Simulation summary

compound, space group, case, functional, remark, result
rhodium (Rh), -, "(0001) slab, about 13 Å thick, with Pd for the outermost Rh", DFT-HSE06, -, DOS near E_F (about ±0.2 eV) 1.057 states/eV per atom
Fe5Si, Cmmm, -, DFT-HSE06, -, DOS near E_F (about ±0.2 eV) 0.332 states/eV per atom; spin polarization P close to the Fermi level -34.83 %; highest spin moment of any atom 2.903 μ_B
La4Sn2O, I4/mmm, "(100) surface, 9.6 Å film", r2SCAN+D3(BJ)-ATM, -, DOS near E_F (about ±0.2 eV) 1.121 states/eV per atom
NbV2C2, R-3m, "(11-20) surface, 10.5 Å film", DFT-r2SCAN, -, DOS near E_F (about ±0.2 eV) 0.571 states/eV per atom
Co2Ag3Cu, P3m1, "(11-20) surface, 4.0 Å film", DFT-r2SCAN, -, DOS near E_F (about ±0.2 eV) 0.404 states/eV per atom; spin polarization P close to the Fermi level -43.18 %; highest spin moment of any atom 2.087 μ_B
Ti5Ge, Cmmm, "(100) facet, 3.9 Å film", DFT (LDA), -, DOS near E_F (about ±0.2 eV) 1.495 states/eV per atom
Mg4PtSi2, R-3m, "(11-20) facet, 6.6 Å film", DFT-r2SCAN, -, DOS near E_F (about ±0.2 eV) 0.392 states/eV per atom
Sr2Ca2In2N, I41/amd, "(110) facet, 9.1 Å film", DFT-r2SCAN, -, DOS near E_F (about ±0.2 eV) 0.361 states/eV per atom
Sc2ZrIn, I-4m2, "(100) facet, 6.5 Å film", DFT-PBEsol, -, DOS near E_F (about ±0.2 eV) 1.595 states/eV per atom
Ca7Pd2Au2, Imm2, "(010) facet, 22.9 Å film", DFT-HSE06, -, DOS near E_F (about ±0.2 eV) 0.459 states/eV per atom
SrPd4Si2, P42/mnm, "(001) facet, 7.5 Å film", DFT (LDA), -, DOS near E_F (about ±0.2 eV) 0.452 states/eV per atom
scandium digermanide (ScGe2), Cmcm, "(001) facet, 5.7 Å film", DFT-PBEsol, -, DOS near E_F (about ±0.2 eV) 0.741 states/eV per atom
TiBi2, I4/mcm, "(101) facet, 8.9 Å film", DFT-PBEsol, -, DOS near E_F (about ±0.2 eV) 0.784 states/eV per atom
CoGe, Pnma, "(100) surface, 5.4 Å film", DFT-r2SCAN, "doubtful: the cells may be in different spin or electronic states, so their differences needn't come from the stated change", DOS near E_F (about ±0.2 eV) 0.469 states/eV per atom
Co2Ni3, I4/mmm, -, HSEsol, "doubtful: the cells may be in different spin or electronic states, so their differences needn't come from the stated change", DOS near E_F (about ±0.2 eV) 0.396 states/eV per atom; spin polarization P close to the Fermi level -48.63 %
BaGa, P63/mmc, "(11-20) facet, 8.4 Å film", DFT-PBEsol, doubtful, DOS near E_F (about ±0.2 eV) 1.071 states/eV per atom